formula	symmetry	system	method	result
Cs4CuGaTe4	Pban	-	r2SCAN+rVV10	magnetic moment 0.00 μB per atom
PtTi4N3	P-6m2	-	r²SCAN	shear modulus μ 95.5 GPa; Young's modulus of elasticity 254 GPa
Ti2Co3RhIn2	Pn-3m	-	PBEsol	calculated band gap 0.00 eV
GeNbO4	Pc	-	r²SCAN	formation energy -2.26 eV/atom
InSb2Se3	P-3m1	-	r2SCAN+rVV10	magnetic moment 0.00 μB per atom
TaNb7Mn16Sn8	I4mm	(001) facet	r²SCAN	specific surface energy 1.36 J/m2
Sr3La3Al3Ti2ReO18	P1	-	HSE06	calculated minimum direct energy gap 2.09 eV; ρ_calc 6.43 g/cm3; energy relative to competing phases 18 meV per atom
hexagonal FeInO3	-	-	r2SCANh	calculated band gap 2.57 eV
Mg2Ni6Si5	Pm-3	-	r²SCAN	ρ_calc 5.72 g/cm3; energy relative to competing phases 11 meV per atom; atomisation energy per atom 4.67 eV/atom; density of states at the Fermi energy 0.36 per eV per atom
Fe15Pd	Pm-3m	(100) facet	r²SCAN	specific surface energy 2.30 J/m2
LaNi2NO5	P1	-	r2SCAN+U	magnetic moment 0.00 μB per atom
Sr7Sc2Ti4V2Sb2O17	I4/mmm	-	r²SCAN	magnetic moment 0.00 μB per atom